Calculations on the surface reaction CHCCHCO_ads → CCCHCO_ads + H_ads on single-crystal Ru(10-11) with r2SCAN+rVV10//rev-vdW-DF2 (remark: not checked against measurements) yield a reaction energy for separately adsorbed reactants and products of 0.13 eV.
Calculations on C impurity atom in an interstitial site of the asymmetric 33.6° Σ33 (-2 -13 5)/(-3 -3 2) GB in bcc Mo (site at rank 40 of 76 in descending stability according to a machine-learned interatomic potential, solute atoms per area 0.72 nm⁻²) with r²SCAN yield a smallest distance between an carbon atom and any molybdenum atom of 2.04 Å, a Bader-analysis charge state of the carbon solute (negative = electrons gained) of -1.50 e and an atomic volume of the C solute (Voronoi) of 10.2 Å3.
With r²SCAN, we obtain for a silicon dangling bond back-bonded to three oxygen atoms near the interface of SiO2 with Si(001) (3.1 Å into the amorphous SiO2 from interface 1, total charge 0, reaction: Si• + H2 → Si-H + H) (remark: one path at one site in one model; an end point may not be fully relaxed; the same calculation in HSE06 missed its lab check) an Ea,fwd of 0.45 eV.
Calculations on an N atom (in C6H17N3Si; bonded to 2 C and Si) of reacted SiH(NMe2)3 (split into C6H18N3Si (on W) and H (on W)) on adsorbate-free W (110) facet (adsorbed at a surface density of 0.88 × 10¹⁴ per cm²) with r2SCAN on r2SCAN+rVV10 geometries (remark: other products may be lower) yield a Bader effective charge of nitrogen in the ground state of -1.54 e.
With HSE06 on r2SCAN geometries, we obtain for an In atom (bonded to 5 O; to 4 O without the defect; 2.96 Å from the defect) at interstitial H (charge -1; as a hydroxyl; nearest metals Zn at 2.6 Å, In at 2.7 Å, In at 2.8 Å, In at 3.0 Å and Ga at 3.2 Å) in amorphous In-Ga-Zn oxide (In:Ga:Zn = 2:2:1) (remark: such values missed their lab check, which had only other elements; a learned potential made the glass; metals trap two of the electrons, and in HSE06 such forms are almost never as stable as charge +1; includes a lasting rearrangement of the glass) a quadrupole coupling constant C_Q of ¹¹⁵In of -161 MHz.
Calculations on Ir on Si's site in 3C-SiC [F-43m] (charge +1, no free-carrier scattering) with HSE06 (partly with r2SCAN force constants) + T-matrix and Boltzmann transport (remark: the same calculation in r2SCAN missed its lab check on dopants that give free carriers; the defect's scattering is probably a little low; rough, as it's largely extrapolated to long waves; from a small supercell, whose images affect the defect strongly) yield a κph (T = 300 K, n_def = 1 × 10²¹ cm⁻³) of 47.3 W/mK.
Calculations on scandium-doped zinc blende GaN, 41.7 at.% on the cation sublattice (σ = 0, single SQS configuration, Ga28Sc20N48) with DFT-LDA (remark: not checked against measurements) yield a total energy relative to the wurtzite structure of 50.0 meV per formula unit.
With binary-encounter-Bethe (BEB) theory on Hartree-Fock orbitals with an ωB97M-V threshold, we obtain for gaseous SiMeCl3 (name: trichloro(methyl)silane) (remark: not checked against measurements) a peak value of the total electron ionisation cross-section Q_ion of 14.4 Å² and a peak position of the electron-impact ionization cross section of 72 eV.
With r2SCAN with HSE06 band edges, we obtain for Ba(C) in cubic diamond (C) (remark: not converged with the cell's size; the host's gap may be too narrow) a (1+/0) thermodynamic transition level above the valence band edge of 1.85 eV, a (1+/0) thermodynamic transition level below the conduction band edge of 3.45 eV, a (0/1−) thermodynamic transition level above the valence band edge of 3.63 eV, a (0/1−) thermodynamic transition level below the conduction band edge of 1.67 eV, a (1−/2−) thermodynamic transition level above the valence band edge of 4.19 eV and a (1−/2−) thermodynamic transition level below the conduction band edge of 1.11 eV.
Calculations on C(P) in InP (charge -1, Td symmetry, local vibrational mode: the only one, 3-fold degenerate) with HSE06 at r2SCAN's lattice yield a harmonic wavenumber for a supercell of 64 lattice sites with single-k-point sampling of 528 1/cm.
With r2SCAN+rVV10, we obtain for the band of the bend of OH bonded to Si (mixed with the Si-O stretch of OH bonded to Si; motion of the slab's own bonds; the 4th highest in wavenumber of 4 such; one mode per cell) at the reacting site before the step O-H* + SiMe3(NMe2) → O-SiMe2(NMe2)* + CH4 on amorphous SiO2 with 4.1 OH per nm² (1.5 nm² cell) (remark: not checked against measurements; one small patch, and a learned potential made the glass; less sure, as it couples to atoms that were held) an infrared intensity I⊥ (per cell, field perpendicular to the surface plane) of 14 km/mol.
With ωB97M(2)//PBE0-D3(BJ), we obtain for the gas-phase reaction BiH2(SMe) → BiH + MeSH (remark: not checked against measurements; spin-orbit coupling is treated only roughly) a ΔH_298K for the reaction of 51.2 kJ/mol.
With r²SCAN, we obtain for O(i) in AlAs (neutral charge state) (remark: rough, as an atom is too loosely held to be harmonic) an on-site spring constant k_min of oxygen in the most compliant direction of 0.4 eV/Å², an on-site IFC of O (intermediate axis) of 3.3 eV/Å² and an on-site spring constant k_max of oxygen in the direction of greatest stiffness of 48.7 eV/Å².
With r2SCAN + SOC + Boltzmann transport with a constant mean free path, we obtain for Ru3Al2B2 [Cmmm] (r2SCAN structure, axes c < a < b) (remark: not checked against measurements) a transverse ordinary magnetoresistance Δρ/ρ0 (three-axis mean, B × mean free path = 100 T·nm) of 0.77 %, a transverse ordinary magnetoresistance Δρ/ρ0 (three-axis mean, B × mean free path = 1000 T·nm) of 34 %, an ordinary (orbital) longitudinal magnetoresistance averaged over three axes at a field–mean-free-path product of 100 T nm of 0.21 % and an ordinary (orbital) longitudinal magnetoresistance averaged over three axes at a field–mean-free-path product of 1000 T nm of 6.9 %.
Calculations on the clean m-HfO2(-111) surface with an adsorbed Cu_5 cluster (without surface reaction) with r2SCAN+rVV10 (remark: this method missed its lab check) yield an energy of the heaped or upright form less the flat-lying form of 0.59 eV.
Calculations on an O atom (bonded to 2 In and 1 Ga; 3.82 Å from the defect) at interstitial H (charge +1; as a hydroxyl; nearest metals In at 2.5 Å, In at 2.5 Å, Zn at 2.6 Å, In at 2.7 Å and In at 2.7 Å) in low-density non-crystalline InGaZnO4 (mass density 4.75 g/cm³) with r²SCAN (remark: not checked against measurements; a learned potential made the glass; without the cell's charged background, about 0.2 eV higher per unit of positive charge; with the core hole its sign may differ) yield an O 1s binding energy shift in the initial-state approximation, relative to the O mean in the pristine film of 0.11 eV and an O 1s binding energy shift in the initial-state approximation, relative to the same atom without the defect of 0.22 eV.